formula & case & method & remark & E(-1/-2) − E$_V$, with E$_V$ of amorphous In$_2$O$_3$ [eV] \\
\hline
an O vacancy with Mg in place of Hf beside it near the interface of amorphous HfO2 on amorphous In2O3 & 0.6 Å into the amorphous In2O3 from interface 1 & HSE06 hybrid DFT & one site in one model; one charge is only metastable; the glass itself may hold the carrier; this method missed its lab check & 2.19 \\